DFT results

Task: estimate the RPBE//rev-vdW-DF2 result for adsorbed NiCl$_2$ on Ni/Si-terminated NiSi(111) (remark: the same calculation in rev-vdW-DF2 missed its lab check).
Answer: adsorption energy (negative if bound) -2.95 eV and formation energy (against Ni(s), HCl(g) and H2(g)) -1.99 eV

Task: estimate the r2SCAN-D4//PBE0-D3(BJ) result for the gas-phase reaction ZrCp2(OtBu)2 → ZrCp2(OH)(OtBu) + Me2C=CH2 (remark: not checked against measurements).
Answer: activation enthalpy at 298 K (one step) 225.7 kJ/mol

Q: What does LAK + Boltzmann transport with a constant mean free path give for ZrCu$_2$Cd intermetallic (No. 225) (relaxed using the r2SCAN functional) (remark: not checked against measurements)?
A: The transverse orbital magnetoresistance Δρ/ρ (averaged over three axes, with field times mean free path at 100 T nm) is 0.91 %, the transverse orbital magnetoresistance Δρ/ρ (averaged over three axes, with field times mean free path at 1000 T nm) is 48 %, the longitudinal orbital magnetoresistance Δρ/ρ (averaged over three axes, with field times mean free path at 100 T nm) is 0.22 % and the longitudinal orbital magnetoresistance Δρ/ρ (averaged over three axes, with field times mean free path at 1000 T nm) is 4.2 %.

Task: estimate the r2SCAN+rVV10 result for an isolated slab with 6 metal-atom layers built from bulk P42/nmc HfO$_2$ in the (110) orientation (indexed using lattice parameters 3.6, 3.6 and 5.2 Å, applied biaxial strain of +3%, nothing adsorbed, symmetry-restricted geometry) (remark: not checked against measurements; keeps its phase only while its symmetry is held).
Answer: surface stress along the cell's 5.19 Å edge (positive if tensile) 3.59 N/m, surface stress perpendicular to the cell's 5.19 Å edge (positive if tensile) 7.08 N/m and magnitude of the shear surface stress along the cell's 5.19 Å edge 0.01 N/m

Task: estimate the r2SCAN + Boltzmann transport with a constant mean free path result for CaPdCd intermetallic (No. 62) (at the r2SCAN equilibrium geometry, lattice constants ordered b < a < c) (remark: this method missed its lab check; a component's sign depends on the scattering that is assumed).
Answer: ordinary weak-field Hall coefficient at 295 K (negative if electron-like) (field along a) -0.490 ×10⁻¹⁰ m³/C, ordinary weak-field Hall coefficient at 295 K (negative if electron-like) (field along b) -2.85 ×10⁻¹⁰ m³/C, ordinary weak-field Hall coefficient at 295 K (negative if electron-like) (field along c) -1.61 ×10⁻¹⁰ m³/C and ordinary weak-field Hall coefficient at 295 K (negative if electron-like) (averaged over directions) -1.65 ×10⁻¹⁰ m³/C

Q: What does transition-state theory on optB88-vdW//r2SCAN+rVV10 give for the reaction [C2H3O2]* + WCl5 → Cl* + [C2H3O2]WCl4* at a full inhibitor layer of acetic acid (bound by AcOH → C2H3O2* + ½ H2; 7.4 per nm²), less one molecule per cell, on bare (110) face of tungsten (supercell area 1.48 nm², p$_{gas}$ = 10 Pa) (remark: not checked against measurements; a structure isn't fully relaxed; an upper limit; each molecule is taken to wait as the bound ion; from a constrained structure, not a true saddle; the adsorbed precursor is ionized, so this holds only at about one per cell; the true top may be higher; with estimated vibrations)?
A: The Arrhenius activation energy of the reaction from the adsorbed state (400 °C) is 2.26 eV and the log10 of the rate constant of the reaction from the adsorbed state in s⁻¹ (400 °C) is -4.3.

Q: What does r2SCAN+rVV10//rev-vdW-DF2 give for Rh(cod)Cp adsorbed on Rh(111) precovered with 5.1 O per nm² (1.57 nm² cell, cod: 1,5-cyclooctadiene) (remark: the same calculation in rev-vdW-DF2 missed its lab check on clean surfaces; the slab's lower magnetic state isn't used)?
A: The formation energy (against Rh(cod)Cp(g)) is -1.88 eV and the change in adsorption energy from the clean surface (positive if weaker) is 0.05 eV.

Task: estimate the r2SCAN+rVV10 result for the reaction Mo(CO)6 → Mo(CO)5* + CO at a full inhibitor layer of pivalic acid (bound by tBuCOOH + OH* → C5H9O2* + H2O; 2.8 per nm²), less one molecule per cell, on a-SiO$_2$ with an OH site density of 4.1 sites/nm² (1.45 nm² supercell) (remark: one patch of a glass that a learned potential made; the slab has a lower form).
Answer: Bader charge of the reacting O atom at the transition state -1.50 e, Bader charge of the reacting Mo atom at the transition state 1.44 e and Bader charge of the reacting C atom at the transition state 1.17 e

Q: What does ωB97X-D3(BJ) give for gaseous MeOH (name: methanol)?
A: The zero-point energy is 1.405 eV, the lowest harmonic wavenumber is 307 cm-1 and the highest harmonic wavenumber is 3882 cm-1.

Task: estimate the PBEsol result for the band of the N-H stretch of weakly hydrogen-bonded NH bonded to two Si (one mode per cell) at the reacting site before the step N-H* + SiMe3Cl → N-SiMe2Cl* + CH4 on β-Si$_3$N$_4$(0001) surface terminated with 6.0 NH$_2$ and 6.0 NH per nm² (cell area 1.5 nm²).
Answer: mean length of the stretching bonds 1.040 Å

Q: What does r2SCAN+rVV10 give for one Cl2 molecule in Si$_{32}$C$_{16}$O$_{48}$H$_{32}$ supercell representing OSG (SiCOH) with one CH$_2$ bridge per three oxygen bridges (static, min.-energy site, 1 cell, d(center–nearest atom) = 2.85 Å in pristine glass, min. contact d(Cl···H) = 2.42 Å) (remark: the glass is a bond-switching model; for the intact gas, which may also react with the glass)?
A: The Bader charge of the molecule is -0.05 e, the bond length in the molecule is 2.008 Å, the largest displacement of an atom of the glass is 0.20 Å and the strain energy of the glass is 0.03 eV.

Task: estimate the scalar-relativistic r2SCAN result for a two-atom system of uncharged Lu and Ir in free space (lowest state found, a positive value means Ir is the positive end of the dipole).
Answer: dipole moment (1 Å apart) -3.91 D, dipole moment (1.1 Å apart) -3.70 D, dipole moment (1.2 Å apart) -3.23 D, dipole moment (1.3 Å apart) -2.78 D, dipole moment (1.4 Å apart) -2.58 D and dipole moment (1.5 Å apart) -2.65 D

Q: What does r2SCAN+rVV10 give for the reaction [C4H9S]* + MoCl5 → Cl* + [C4H9S]MoCl4* at a full inhibitor layer of butanethiol (bound by BuSH → C4H9S* + ½ H2; 5.9 per nm²), less one molecule per cell, on bare (110) face of molybdenum (1.54 nm² supercell) (remark: not checked against measurements; other bonds change too)?
A: The reaction energy (from the separated reactants to the adsorbed products) is -4.33 eV.

Q: What does TASK on r2SCAN geometries give for the P-4m2 phase of Si$_3$Ge with 1.5×10²¹ phosphorus atoms per cubic centimeter filling 4.17% of the silicon lattice positions (ordered alloy, periodic array of neutral dopants, site beside 4 Si, at the undoped r2SCAN lattice, site symmetry -42m, no spin-orbit coupling) (remark: the same calculation in HSE06 missed its lab check; another form is close in energy, and other methods may prefer it)?
A: The calculated change in the band gap on doping (between the host-like band edges) is 0.034 eV.

Task: estimate the rev-vdW-DF2 result for the reaction C2H5* → CH3CH* + H* on Si-terminated NiSi2(111).
Answer: C-H distance in the transition state (breaking bond) 1.78 Å, magnitude of the transition state's imaginary frequency (rigid slab) 612 cm-1, net Bader charge on the adsorbate in the transition state -1.00 e and zero-point correction to the forward barrier -0.17 eV

Q: What does rev-vdW-DF2//r2SCAN+rVV10 give for the reaction Ru(EtCp)2 → C14H17Ru* + H* (by C-H scission; Ru(EtCp)2 = bis(ethylcyclopentadienyl)ruthenium) at a full inhibitor layer of benzenethiol (bound by PhSH → C6H5* + S* + ½ H2; 1.9 per nm²) on bare Ru(0001) (1.57 nm² cell) (remark: not checked against measurements; the inhibitors move aside, over an unknown barrier)?
A: The reaction energy (from the separated reactants to the adsorbed products) is 1.02 eV.

Task: estimate the B3LYP-D4/C-PCM result for the first intermediate in the aqueous cleavage of the Hf-O bond of Hf(OH)3-OTi(OH)3 (a cluster model of doped or mixed HfO2) by H3PO4 (3 further explicit waters, etchant at 1 mol/L, a path on which the metal first binds the new group; at this point: with the bond whole and a new group other than water on the metal).
Answer: Hf-O distance (bond to the leaving group) 2.060 Å

Q: What does LAK on r2SCAN geometries give for a Ga atom (bonded to 4 O; to 5 O without the defect; 3.43 Å from the defect) at an O vacancy holding one H (charge -1; as H on metal; the missing O was bonded to 1 Ga and 3 Zn; nearest metals Ga at 1.7 Å, Zn at 2.0 Å, Zn at 2.5 Å, Zn at 2.6 Å and Zn at 3.3 Å) in amorphous oxide with a metal composition of In:Ga:Zn = 1:1:4 (remark: such values missed their lab check; a learned potential made the glass; it may ionize in a larger cell; metals trap two of the electrons, and in HSE06 such forms are almost never as stable as charge +1; includes a lasting rearrangement of the glass)?
A: The quadrupole coupling C_Q of ⁷¹Ga is -21.3 MHz.

Task: estimate the CCSD(T)//ωB97X-D3(BJ) result for the gas-phase dissociation Ge(vinyl) → Ge + C2H3 (remark: not checked against measurements; an atom's spin-orbit lowering may be too small).
Answer: bond dissociation energy at 0 K 2.99 eV

Task: estimate the LDA result for cation-codoped polar orthorhombic HfO$_2$ containing Al (6.25% of cation sites) and Nb (6.25% of cation sites) (fully relaxed Hf$_{28}$Al$_2$Nb$_2$O$_{64}$ supercell, one special quasi-random structure).
Answer: mean static permittivity (at fixed strain) 22.1, static permittivity along the long axis a (at fixed strain) 19.2, static permittivity along b (at fixed strain) 24.3 and static permittivity along the polar axis c (at fixed strain) 22.7

Task: estimate the optB88-vdW//rev-vdW-DF2 result for adsorbed MoO$_2$Br$_2$ on β-phase Mo$_2$N(001) with a mixed Mo–N termination (remark: the same calculation in rev-vdW-DF2 missed its lab check on binding energies).
Answer: harmonic free energy of adsorption at 10 Pa (200 °C) -4.03 eV, harmonic free energy of adsorption at 10 Pa (300 °C) -3.73 eV and harmonic free energy of adsorption at 10 Pa (400 °C) -3.43 eV

Q: What does B3LYP-D4/C-PCM with no outer waters give for the TiOF$_4$²⁻ ion in water solution (distorted square-pyramidal geometry, singlet state)?
A: The highest harmonic wavenumber is 909 cm-1.

Q: What does r2SCAN with HSE06 band edges give for B at the F position in cubic calcium difluoride (under the most favourable growth conditions for the dopant, Δμ_B = -0.58 eV and Δμ_F = -6.36 eV relative to the elemental phases) (remark: an unsure finite-size correction; not checked against measurements)?
A: The formation energy with Fermi level at valence band top (charge +3) is -10.72 eV, the formation energy with Fermi level at valence band top (charge -3) is 30.93 eV and the formation energy with Fermi level at valence band top (charge -4) is 40.22 eV.

Task: estimate the r2SCAN+rVV10 result for defective WZ ZnO with an uncompensated vacancy fraction of 6.25% on the O sublattice (stress-free Zn$_{48}$O$_{45}$ supercell, coherent polarization reversal via the layered hexagonal structure).
Answer: mean travel of the anions relative to the cations 1.231 Å and effective charge of an anion over its travel -2.13 e

Task: estimate the HSE06 on r2SCAN geometries result for an O atom (bonded to 3 In; 3.35 Å from the defect) at an O vacancy (charge +2; the missing O was bonded to 1 In and 2 Zn; nearest metals Zn at 2.6 Å, Zn at 2.7 Å, In at 3.1 Å, Zn at 3.5 Å and Ga at 3.6 Å) in InGaZnO$_4$ quenched into the amorphous state at 270 K ps⁻¹ (remark: such values missed their lab check; a learned potential made the glass; includes a lasting rearrangement of the glass).
Answer: quadrupole coupling C_Q of ¹⁷O 5.93 MHz

Q: What does ωB97M-V/SMD//B3LYP-D4 with no outer waters give for the Hf(C$_4$H$_3$O$_6$)(OH)$_3$(H$_2$O)²⁻ ion in water solution (distorted octahedral, singlet, ligand bound by 1 alcohol O and 1 carboxyl O, protonated at alcohol O; ligand, in any protonation state: L-tartrate)?
A: The Wiberg bond order from Hf to the ligand's alcohol O is 0.68, the Wiberg bond order from Hf to the ligand's carboxyl O is 0.39, the lowest Wiberg bond order from Hf to hydroxide is 0.70, the highest Wiberg bond order from Hf to hydroxide is 0.79 and the Wiberg bond order from Hf to water is 0.31.

Task: estimate the r2SCAN result for an O atom (bonded to 1 Ga and 2 Zn; 2.86 Å from the defect) at an O vacancy holding one H (charge +1; as H on metal; the missing O was bonded to 1 In and 2 Zn; nearest metals Zn at 1.9 Å, In at 2.1 Å, Zn at 2.4 Å, Zn at 3.0 Å and Zn at 3.0 Å) in amorphous oxide with a metal composition of In:Ga:Zn = 1:3:6 (remark: such values missed their lab check; a learned potential made the glass).
Answer: quadrupole coupling C_Q of ¹⁷O 4.86 MHz and field-gradient asymmetry η 0.39

Q: What does r2SCAN+rVV10//rev-vdW-DF2 give for the reaction Al(CH3CH(CH2)CH3)3(g) + Ni(PF3)4(g) → NiAl(s) + 3 CH3C(CH2)CH3(g) + 4 PF3(g) + 3/2 H2(g) (remark: this method missed its lab check, putting depositions too far uphill)?
A: The electronic reaction energy is 3.65 eV, the reaction free energy with each gas at 1 bar (200 °C) is -1.74 eV, the reaction free energy with each gas at 1 bar (300 °C) is -2.71 eV and the reaction free energy with each gas at 1 bar (400 °C) is -3.68 eV.

Q: What does rev-vdW-DF2 give for the reaction ZrCp2* → Zr(Cp)* + (Cp)* on Si-terminated ZrSi2(021) (axes c < a < b) (remark: this method missed its lab check; DFT didn't follow the whole path)?
A: The activation barrier from the adsorbed reactant is 1.26 eV.

Q: What does r2SCAN+rVV10 give for the etch step HBr(g) → Br (on 1 Al) + H (on 1 O) (HBr splitting its H-Br bond, starting over Al and O) on bare α-Al2O3(1-102) (1.22 nm² cell) (remark: charges from the smooth valence density)?
A: The total Bader charge of the atoms that came from the gas (with the products adsorbed) is -0.13 e.

Task: estimate the ωB97M-V//ωB97X-D3(BJ) result for the gas-phase dissociative electron attachment e⁻ + HiPr-fmd → (CH3)2CHNCHNH + iPr⁻ (parent molecule: N,N'-diisopropylformamidine) (remark: not checked against measurements).
Answer: thermochemical threshold energy at 0 K 3.73 eV

Q: What does ωB97M-V//ωB97X-D3(BJ) give for the gas-phase dissociative electron attachment e⁻ + SiEt(NMe2) → Si(NMe2) + C2H5⁻ (remark: not checked against measurements)?
A: The thermochemical threshold energy at 0 K is 3.18 eV.